monoclinic AlGa$_{2}$GdO$_{6}$ in Cm by DFT (PBEsol) → atomic volume 12.2 Å^3/atom
tetragonal Cd$_{2}$Co$_{3}$N$_{2}$Ni$_{3}$ in P$\bar{4}$m2 by BLYP → net magnetization 0.37 μB per atom
MnFePt6 in P4/mmm by r2SCAN+rVV10 → calculated E$_{g}$ 0.00 eV
rhombohedral AlC$_{3}$InN$_{6}$ in R3c by r2SCAN meta-GGA → atomic volume 12.3 Å^3/atom
InGaP2 in P-4m2, on the lattice of InGaAs2 by HSE06+D3(BJ) → calculated E$_{g}$ 0.77 eV [experiment: InGaP2 (phase not stated): band gap 1.83 eV (p-type)]
In3GaP4 in I-43m by PET-MAD-S 1.6 (machine-learned potential) → lowest optical-branch frequency at the BZ center (negative for an imaginary mode) 21.83 cm-1
hexagonal Cl$_{2}$ITl$_{3}$ in P$\bar{6}$m2 by DFT-LDA → calculated lowest direct bandgap 1.886 eV
Ag2VNbO6 in Fm-3m by DFT (PBEsol) → lowest optical-branch frequency at the BZ center (negative for an imaginary mode) -325.2 cm-1
tetragonal ordered InAs$_{0.5}$Sb$_{0.5}$ in P$\bar{4}$m2 by revPBE (remark: doubtful: the k-mesh, or the interpolation on it, may be too coarse) → Hill shear modulus 19.91 GPa, Hill-averaged Young's modulus 50.97 GPa, C11 67.59 GPa, C12 19.62 GPa, Poisson's ratio (Voigt–Reuss–Hill average) 0.280, estimated Vickers hardness (empirical correlation) 3.007 GPa
rhombohedral BaFe$_{2}$HfO$_{6}$ in R3 by PET-OMat-S (machine-learned potential) → atomic volume 12.9 Å^3/atom
cubic F$_{6}$K$_{2}$TlW in Fm$\bar{3}$m by PET-MAD-S 1.6 (machine-learned potential) → lowest optical-branch frequency at the BZ center (negative for an imaginary mode) -120.3 cm-1
SnTiMoSe6 in Cm by DFT (PBEsol) → calculated E$_{g}$ 0.00 eV